First-principles data

NbBr3* on Si-terminated NbSi2(10-12) by RPBE//rev-vdW-DF2 (remark: the same calculation in rev-vdW-DF2 missed its lab check on binding energies; the surface itself rearranges) => adsorption Gibbs free energy ΔG_ads(T, p) at T = 200 °C and p = 10 Pa, harmonic approximation -1.58 eV, adsorption Gibbs free energy ΔG_ads(T, p) at T = 300 °C and p = 10 Pa, harmonic approximation -1.27 eV, adsorption Gibbs free energy ΔG_ads(T, p) at T = 400 °C and p = 10 Pa, harmonic approximation -0.97 eV
gaseous GeH3Ph, name: phenylgermane by ωB97M-V//ωB97X-D3(BJ) (remark: not checked against measurements) => VIE 9.15 eV, AIE 8.90 eV
amorphous-phase InGaZnO4, Zn atom (bonded to 4 O; to 5 O without the defect; 2.50 Å from the defect) at an O vacancy holding one H (charge -1; as H on metal; the missing O was bonded to 2 In, 1 Ga and 1 Zn; nearest metals In at 1.6 Å, In at 2.0 Å, Zn at 2.2 Å, Ga at 3.3 Å and Ga at 3.4 Å) by r²SCAN (remark: not checked against measurements; a learned potential made the glass; metals trap two of the electrons, and in HSE06 such forms are almost never as stable as charge +1; without the cell's charged background, about 0.2 eV higher per unit of positive charge; with the core hole its sign may differ) => initial-state Zn 1s binding energy relative to the average for zinc in the defect-free film 0.06 eV, Zn 1s binding energy shift in the initial-state approximation, relative to the same atom without the defect 0.21 eV
gas-phase dissociation Ag(allyl)⁺ → Ag + allyl⁺ by ωB97M-V//ωB97X-D3(BJ) (remark: not checked against measurements) => energy change on dissociation at 0 K 2.31 eV
polar orthorhombic (Pca21) ZrO2 with Ba on 3.12% of the cation sites and compensating vacancies on 1.56% of the O sites, (111) film at +1% biaxial strain, one quasi-random Zr31BaO63 cell, single domain, axis 1 the long one and 3 along the polarization as counted from fluorite by r²SCAN (remark: not checked against measurements) => clamped-film piezoelectric coefficient d33,f along the film normal -2.61 pm/V
transition state of the gas-phase oxidative addition Ir(EtCp) + HI → IrH(EtCp)I, on the S = 1 surface by ωB97X-D3(BJ) => imaginary frequency magnitude 795 1/cm, Hirshfeld group charge Q of the atoms originating from the first reactant -0.19 e, net spin population on the first reactant fragment 1.79
amorphous indium-gallium oxide (1:1 In:Ga), Ga atom (with a share of the trapped electrons; neighbours O at 1.88, 1.88 and 1.94 Å; nearest metal Ga at 2.58 Å; 1.59 Å from the defect) at an O vacancy (charge 0; the missing O was bonded to 1 In and 2 Ga; nearest metals Ga at 1.5 Å, Ga at 1.6 Å, In at 2.3 Å, In at 3.5 Å and Ga at 3.6 Å) by LAK ΔSCF on r2SCAN geometries (remark: not checked against measurements; a learned potential made the glass; includes a lasting rearrangement of the glass) => XPS chemical shift ΔE_b of the Ga 2p level relative to its mean in the defect-free film -0.25 eV
Si3N4(0001) (β phase, NH2: 6.0 nm⁻², NH: 6.0 nm⁻²), C atom (in C4H14N3Zr; bonded to 3 H and N; one of 4 alike) of the adsorbed product of the step N-Zr(NMe2)3* + NH3 → N-Zr(NH2)(NMe2)2* + HNMe2 (earlier: Zr(NMe2)4 binds at N-H and loses NMe2 as HNMe2), surface concentration Γ = 0.67 nm⁻² by r2SCAN+rVV10 (remark: the product may have lower forms) => minimum bond distance r_min(C–H) 1.09 angstrom, max. C-H bond distance 1.10 angstrom, C-N bond distance 1.45 angstrom, height along the surface normal, measured from the adsorbate-free slab's topmost heavy atom 2.8 angstrom
W (110), bare, reaction Zr(NMe2)4 → C8H23N4Zr* + H* (by C-H scission; Zr(NMe2)4 = tetrakis(dimethylamido)zirconium) at a full inhibitor layer of acetylacetone (enol) (bound by Hacac → C5H7O2* + ½ H2; 2.7 per nm²), 1.48 nm² slab cell, gas phase at 10 Pa by transition-state theory on rev-vdW-DF2//r2SCAN+rVV10 (remark: not checked against measurements; an unconfirmed saddle; with estimated vibrations) => Arrhenius activation energy for reaction from the adsorbed state (250 °C) 1.80 eV, log10 of the rate constant from the adsorbed state in s⁻¹ at 250 °C -9.4, lg of the reactive collision probability at the surface at 250 °C -23.2
monoclinic zirconia, complex formed by a substitutional aluminum impurity at the zirconium site and a hydrogen interstitial, charge 0, C1 symmetry, local vibrational mode: the highest of 2, mainly a stretch of O-H by PBEsol at r2SCAN's lattice => vibrational wavenumber in the harmonic approximation using a cell with 72 sites and a single k point 3486 1/cm
(111)-oriented CoSi2 with a bare surface ending in the atomic planes Si, Co, Si, Cl atom (in Cl3Ta; bonded to Ta) of reacted TaCl5 (split into Cl3Ta (on Co and Si), Cl (on Si) and Cl (on Co and Si)), surface concentration Γ = 0.91 nm⁻² by r2SCAN ΔSCF on r2SCAN+rVV10 geometries (remark: not checked against measurements; other products may be lower) => Cl 2p3/2 binding energy shift relative to the average over inequivalent Cl atoms bonded to Ta in gas-phase TaCl5, with the adsorbate-free surface's work function added -2.69 eV, initial-state part of the Cl 2p3/2 shift (relative to Cl bonded to Ta in gaseous TaCl5, the mean over its unlike such atoms, after adding the adsorbate-free surface's work function) -0.64 eV, final-state (screening) part of the Cl 2p3/2 shift (relative to Cl bonded to Ta in gaseous TaCl5, the mean over its unlike such atoms, after adding the adsorbate-free surface's work function) -2.05 eV
amorphous indium-zinc oxide (1:5 In:Zn), Zn atom (bonded to 4 O; to 5 O without the defect; 2.39 Å from the defect) at an O vacancy (charge 0; the missing O was bonded to 4 Zn; nearest metals Zn at 1.5 Å, Zn at 1.8 Å, Zn at 2.0 Å, Zn at 2.4 Å and Zn at 3.2 Å) by r²SCAN (remark: not checked against measurements; a learned potential made the glass; with the core hole its sign may differ) => initial-state Zn 1s binding energy relative to the average for zinc in the defect-free film 0.27 eV, Zn 1s binding energy shift in the initial-state approximation, relative to the same atom without the defect 0.49 eV
cubic indium oxide, substitutional bismuth impurity at the indium site, In sublattice position coordinated by 6 O atoms, mean separation 2.19 Å, total spin magnetization 1 μB (charge state +1), 0 μB (charge state 0) by HSE (remark: the host also self-traps holes; such energies were too low in their lab check) => E_em for hole capture at q = 0 (vertical, if radiative) 0.99 eV, vertical excitation energy from the VBM to the defect level, initial charge state +1 2.48 eV
porous organosilicate glass (SiCOH) with two methyl groups to three Si (modelled as Si27C18O45H54), one Cl2 molecule, at one cell's bottleneck, centred 2.71 Å from the nearest atom of the undisturbed glass, closest contact Cl to H 2.78 Å by transition-state theory on r2SCAN+rVV10 (remark: not checked against measurements; the glass is a bond-switching model; for the intact gas, which may also react with the glass; what the saddle joins is unconfirmed; the barrier is only a lower bound for its path; uncertain by an order of magnitude or more; a real film may be far more permeable) => cell-specific log10 permeability (mol/(m s Pa), dilute gas, T = 200 °C) -12.1, cell-specific log10 permeability (mol/(m s Pa), dilute gas, T = 400 °C) -12.8
gas-phase electron–OsO2Cl collision process yielding the OsOCl⁺ fragment ion, a neutral O atom and 2 free electrons by ωB97M-V//ωB97X-D3(BJ) (remark: not checked against measurements; a ground state's spin is unsure) => reaction threshold energy from thermochemistry at 0 K 15.15 eV
elementary step cyclo[CCCHCHCH]* → cyclo[CCCCHCH]* + H* on the Al/Ir-terminated IrAl(110) surface by r2SCAN+rVV10//rev-vdW-DF2 (remark: the same calculation in rev-vdW-DF2 missed its lab check) => E_TS − E_IS, with the adsorbed reactant as initial state 1.59 eV
aqueous conversion of [Ba(NO3)(H2O)8]⁺ (distorted capped square antiprismatic, singlet, ligand bound by 1 O) to [Ba(NO3)(H2O)6]⁺ (dodecahedral, singlet, ligand bound by 2 O), balanced by liquid water; ligand, in any protonation state: nitrate by LC-ωPBE-D3(BJ)/SMD//B3LYP-D4 with no outer waters (remark: not checked against measurements) => standard Gibbs energy change (ΔG°, 25 °C) -22.9 kJ/mol
NiCl2(10-14) surface with one added formula unit of NiCl2, reaction Ni* + Cl* + Hacac(g) → Ni(acac)* + HCl(g) at the added Ni atom (originally bonded to 4 Cl), surface area of 1.44 nm² per cell by RPBE//r2SCAN+rVV10 (remark: not checked against measurements; its electronic state is in doubt) => reaction energy of the ligand uptake step -0.07 eV
gaseous Sn(CF3)⁺, singlet, cation of: (trifluoromethyl)tin by ωB97X-D3(BJ) => r(Sn-C) 2.235 angstrom
amorphous HfO2 surface bearing 6.7 OH groups per nm², reaction O-H* + Hf(OtBu)4 → O-Hf(OtBu)3* + tBuOH (Hf(OtBu)4 = tetrakis(tert-butoxo)hafnium) at a full inhibitor layer of butylphosphonic acid (bound by BuPO3H2 + OH* → PC4H10O3* + H2O; 3.3 per nm²), A = 1.19 nm² per cell by r2SCAN+rVV10 (remark: not checked against measurements; crowded by its periodic images; from a constrained structure, not a true saddle; one patch of a glass that a learned potential made; other bonds change too) => ΔE‡ (from the adsorbed state) 6.90 eV
polar orthorhombic (Pca21) ZrO2 with Sc on 6.25% of the cation sites and compensating vacancies on 1.56% of the O sites, (111) film at +3% biaxial strain, one quasi-random Zr30Sc2O63 cell by r2SCAN+rVV10 (remark: the polar phase is strongly distorted) => mass density ρ 5.694 g/cm^3, effective polar vibrational mode frequency 246 1/cm
missing oxygen atom in amorphous In-Ga oxide with an In-to-Ga atomic ratio of 2:1, sample #5, 180 atoms by HSE06 (relaxed in HSE06) + transition-state theory with r2SCAN prefactors (remark: a learned potential made the glass; not checked against measurements; corrected for the glass's own relaxation) => E_a of defect diffusion in charge state +2, 100–400 °C 1.05 eV, log10 of the pre-exponential factor of the diffusion coefficient in cm²/s, q = +2, from 100 to 400 °C -2.2
α-gallium nitride, substitutional germanium impurity at the nitrogen site, charge 0, spin 1/2, about C1 symmetry, nucleus: Ga with 4 N at 1.93 to 1.95 Å, 5.0 Å from the atom with the most spin by PBEsol on HSE06 geometries (remark: the isotropic part lacks core polarization) => isotropic hf interaction constant a of ⁶⁹Ga 33.5 MHz, b(⁶⁹Ga) (axial hf term, A∥ = a + 2b) 3.87 MHz
film of SiO2 on (001) Si0.75Ge0.25 fully strained to Si, O atom (bonded to 2 Si at 1.61 to 1.67 Å with an angle of 137°; 2.8 Å from the defect's centre; 0.7 Å into the amorphous SiO2 from the interface) at interstitial H (charge -1; 3.3 Å into the amorphous SiO2 from the interface) in a stack by PBEsol ΔSCF on HSE06 geometries (remark: atoms' shifts narrowly missed their lab check; one small model of the interface; the alloy is an ordered stand-in; a bond of the stack has broken) => O 1s core-level shift relative to the same atom in the defect-free structure -0.41 eV, O 1s initial-state shift referenced to the same atom without the defect -0.40 eV, core-hole screening contribution to the O 1s shift with respect to the same atom in the absence of the defect -0.01 eV
amorphous SiO2 slab bearing 4.1 OH per square nanometer of surface, band of the antisymmetric C-H stretch of CH3 bonded to O (4 modes per cell) at the reacting site after the step O-H* + SiPh(OMe)3 → O-SiPh(OMe)2* + MeOH, in-plane cell area of 1.5 nm² by GGA-PBEsol (remark: not checked against measurements; one small patch, and a learned potential made the glass; the product may have lower forms) => infrared intensity per cell for polarization perpendicular to the surface 17 km/mol
Ir(O2CH)⁺ → Ir⁺ + O2CH (gas phase) by ωB97M-V//ωB97X-D3(BJ) (remark: not checked against measurements; a ground state's spin is unsure) => energy change on dissociation at 0 K 4.13 eV
gas-phase reaction GeCl3(NMe2) → GeCl2(NMe2) + Cl by a collision-limit estimate on ωB97M(2)//PBE0-D3(BJ) (remark: not checked against measurements) => upper-bound log10 k(p→∞) at 200 °C, with k in s⁻¹ -24.0, upper-bound log10 k(p→∞) at 300 °C, with k in s⁻¹ -16.8, upper-bound log10 k(p→∞) at 400 °C, with k in s⁻¹ -11.7
Hf on Ga's site with added H near the interface of amorphous HfO2 on amorphous InGaZnO4, 2.9 Å into the amorphous InGaZnO4 from interface 1 by HISS (remark: one site in one model; shallow levels aren't counted) => charge state stable throughout the band gap of amorphous InGaZnO4 2 e
reaction cyclo[C(CH2CH3)(Si)CHCHCHCH]* → (EtCp)* + Si* on Si-terminated NiSi2(111) by harmonic transition-state theory on optB88-vdW//rev-vdW-DF2 (remark: the same calculation in rev-vdW-DF2 missed its lab check on barriers) => log₁₀ of the forward rate constant k_f (s⁻¹) at 200 °C 5.0, log₁₀ of the forward rate constant k_f (s⁻¹) at 300 °C 6.5, log₁₀ of the forward rate constant k_f (s⁻¹) at 400 °C 7.7, log₁₀(k_−1/s⁻¹), reverse step, per site with θ = 1 for each reacting adsorbate, T = 300 °C 1.9
copper at the Σ7 (21-30)[0001] symmetric tilt grain boundary in hcp ruthenium, site of lowest segregation energy, one solute atom per 0.61 nm² by r²SCAN => shortest Cu-Ru distance from the solute 2.38 angstrom, atoms-in-molecules (AIM) charge of the Cu solute atom 0.02 e, copper solute atomic volume from Voronoi analysis 13.6 Å^3
amorphous In-Ga-Zn-O (In:Ga:Zn = 2:1:1), O atom (bonded to 2 In and 1 Zn at 1.98 to 2.09 Å), defect-free, melt-quenched sample 2 by r2SCAN with semicore states (remark: such values missed their lab check; a learned potential made the glass) => ¹⁷O quadrupolar coupling constant C_Q 3.81 MHz
one Al atom on a perfect, vacancy-free 1H-MoSe2 ML sheet (freestanding), adatom at its adsorption site, supercell with 81 sheet atoms by r2SCAN+rVV10 (remark: the spin state depends on the k-mesh) => E_HOMO − E_vac (atom side) -3.98 eV, bottom empty electronic level, measured from the vacuum level on the side where the atom sits -3.88 eV